Computed values

We ran r²SCAN on tetragonal HfCu3S4 [I-42m] (on the lattice of TiCu3S4) and found that its mean NN distance is 2.270 Å and its ⟨d⟩ from the Hf site to its 4 NNs is 2.388 Å.
When rhombohedral Lu2Y2GaN5 [R-3m] (on the lattice of Lu2In2GaN5) is calculated with r²SCAN, the mean NN distance is 2.292 Å and the ⟨d⟩ from the Y site to its 6 NNs is 2.362 Å.
We ran r²SCAN on CuCdAlSe3 [Cm] (on the lattice of CuCdAlS3) and found that its mean NN distance is 2.317 Å and its ⟨d⟩ from the Se site to its 4 NNs is 2.375 Å.
When tetragonal MgPt2In [P4/mmm] (on the lattice of MgNi2In) is calculated with r²SCAN, the mean NN distance is 2.655 Å and the ⟨d⟩ from the Pt site to its 8 NNs is 2.655 Å.